beta-NaFeO2-type MgSiN2(010), thickness t = 13.0 Å by PBE => ionization potential 5.46 eV
TiZrO4(001) in P2/c, thickness t = 7.7 Å by HSEsol => ionization potential 7.30 eV
AlGa4As5(11-20) in R3m, thickness t = 4.1 Å by r2SCAN => ionization potential 5.56 eV
ZrHfSe4, two-dimensional structure by HSE06 => ionization potential 5.99 eV
ZrO2, thin (100)-oriented layer, thickness ≈ 8 Å, S substituted for the outermost O by PBEsol => ionization potential 6.55 eV
ThTe2I2 in C2/m, two-dimensional structure, 1-layer slab by rVV10 => ionization potential 5.62 eV
AgHF2(11-20) in R-3m, thickness t = 5.5 Å by HSE06@PBE => ionization potential 7.51 eV
AlBN2(11-20) in P3m1, thickness t = 8.6 Å by PBE => ionization potential 5.18 eV
alpha-cristobalite SiO2(001) in P41212, thickness t = 8.8 Å by r2SCAN => ionization potential 8.40 eV [experimental value: SiO2 (amorphous): ionisation energy 9.4 eV]
Zr4N4Cl3Br, two-dimensional structure by r2SCAN+D3(BJ) (remark: doubtful) => ionization potential 6.81 eV
Pb2SnS2Se in P3m1, (11-20) surface, 8.5 Å film by PBE => ionization potential 4.43 eV
CdCl2-type CoCl2, two-dimensional structure, layer count 2 by LDA+U => ionization potential 7.01 eV
W2MoS6, neutral S vacancy (next to 2 Mo and 1 W) in a sheet, 27-atom cell by revPBE => ionization potential 5.54 eV
GaIn3Sb4(010) in Cm, thickness t = 6.9 Å by PBE => ionization potential 4.61 eV
zinc blende MgSe(110) in F-43m, thickness t = 4.2 Å by PBE => ionization potential 6.41 eV
Sn2SiGe3(010) in Cm, hydrogen-terminated film, 8.5 Å thick by HSE06 => ionization potential 5.00 eV
hexagonal GaTe in P63/mmc, sheet, 3 layers by LDA => ionization potential 4.85 eV [experimental value: GaTe (C2/m): ionisation energy 4.95 eV]
BiSbTe3, two-dimensional structure by SCAN => ionization potential 5.35 eV
Al2O3 in Pbcn, (010) surface, 9.6 Å film by r2SCAN => ionization potential 6.66 eV
Si2GeSn in R3m, (11-20) surface, 4.1 Å film, hydrogen-capped by PBE => ionization potential 4.99 eV
GaInPAs(010) in Cm, thickness t = 4.1 Å by PW91 => ionization potential 5.24 eV
Al3Ga2P2As3(100) in Imm2, thickness t = 4.0 Å by PBE+D3(BJ) => ionization potential 5.61 eV
Ga2TeSe in P-3m1, two-dimensional structure, 1-layer slab by PBE+D3(BJ) (remark: doubtful) => ionization potential 5.08 eV
AlN in F-43m, (110) surface, 9.3 Å film by r2SCAN => ionization potential 5.83 eV [experimental value: AlN (P63mc): ionisation energy 9.5 eV (air-exposed epitaxial film, unchanged after sputter and anneal, synchrotron ARUPS)]